DFT results

## InGaZnO4 in a low-density amorphous state at 4.75 g/cm³, O atom (bonded to 1 In, 1 Ga and 1 Zn; 2.81 Å from the defect) at interstitial H (charge -1; as H on metal; nearest metals Zn at 1.6 Å, Zn at 1.7 Å, Ga at 3.7 Å, In at 3.8 Å and Zn at 3.9 Å)
HSE06 on r²SCAN geometries results
remark: such values missed their lab check; a learned potential made the glass; usually not the lowest form at this charge; includes a lasting rearrangement of the glass
electric quadrupole coupling constant C_Q of the O-17 nucleus: 4.97 MHz

## VO(OiPr)3 adsorbed on hydroxylated α-Al2O3(0001), with 15.3 bridging OH per nm², adsorbed as the whole molecule, 0.73 per square nanometre
r²SCAN+rVV10 results
E_def(surface): 0.12 eV
molecular deformation energy on adsorption: 0.21 eV
E_int between the deformed adsorbate and surface: -1.87 eV
nonlocal correlation contribution to the adsorption energy (dispersion): -0.82 eV

## monoclinic P21/c Hf0.5Zr0.5O2 with 3.12% cation-site Ca doping and 1.56% of O sites vacant for charge compensation, epitaxially strained to the (001) plane of the polar phase at -2% biaxial strain, in its own lowest-energy orientation, single Zr16Hf15CaO63 SQS
r2SCAN results
remark: not checked against measurements
smallest pseudocubic lattice constant: 4.954 Å
length of the middle pseudocubic axis: 5.164 Å
max(apc, bpc, cpc): 5.393 Å

## gaseous Ag(NH3)⁺, singlet, cation of: amminesilver
ωB97X-D3(BJ) results
net Hirshfeld charge on the Ag atom: 0.69 e
Hirshfeld charge on the NH3 ligand: 0.31 e

## gas-phase reaction MgH2 + H2O → MgH(OH) + H2
ωB97M-V//PBE0-D3(BJ) results
remark: not checked against measurements; the reactants first form a complex; the barrier from the reactants' complex may be much higher
apparent enthalpy barrier of the single step at 298 K, relative to infinitely separated reactants: -36.5 kJ/mol
Gibbs free energy of activation at 298 K and 1 bar (one step, relative to separated reactants): -4 kJ/mol
Gibbs free energy of activation at 500 K and 1 bar (one step, relative to separated reactants): 19 kJ/mol
Gibbs free energy of activation at 700 K and 1 bar (one step, relative to separated reactants): 42 kJ/mol

## the reaction Co(NO)* → Co* + NO* on Si-terminated CoSi2(111) precovered with 2.7 Co per nm², 1.12 nm² cell
optB88-vdW//rev-vdW-DF2 results
remark: this method puts whole depositions too far uphill; the program warned about an electronic state
reaction energy at infinite separation of the adsorbed species: -0.09 eV

## gas-phase dissociative electron attachment e⁻ + RuMeF3 → RuF3 + CH3⁻
ωB97M-V//ωB97X-D3(BJ) results
remark: not checked against measurements; a ground state's spin is unsure
thermochemical reaction threshold ΔE(0 K): 1.97 eV

## single Pd atom on suspended 1H-MoS2 monolayer with a nearest opposite-face pair of S vacancies at 2% biaxial tension
RPBE on r²SCAN+rVV10 geometries results
remark: not checked against measurements
permeation barrier across the sheet, referenced to the landing site: 2.87 eV